Simulation summary

crystal & space group & case & functional & result \\
\hline
FePO4 & P-1 & neutral O vacancy (site 3 of 4), 36-atom cell & HSE12 & calculated largest gap near E$_F$ 3.092 eV; calculated E$_{LUMO}$ − E$_{HOMO}$ 3.092 eV; total magnetic moment per cell 0.000 μB; highest spin moment of any atom 4.157 μB \\
titanium germanide TiGe & Cmcm & (001)-oriented surface, 12.8 Å film & DFT (PBEsol) & density of states within about 0.2 eV of the Fermi energy 0.545 states/eV per atom \\